DFT results

DFT-r2SCAN predicts that Fe11 Ir6 La2 (space group R-3m, No. 166) has a net moment of 1.8 μB/atom.
DFT-r2SCAN predicts that Ir1 Na1 Nd1 O6 Pb1 (space group P21, No. 4) has a volume of 13 Å³/atom.
r²SCAN+rVV10 predicts that Bi2 Na1 O6 Sb1 (space group Pbcn, No. 60) (spin-paired calculation) has a calculated band gap of 3.4 eV.
DFT-HSE06 gives Al3 Mg3 N5 (space group P2/m, No. 10) a calculated band gap of 3.4 eV.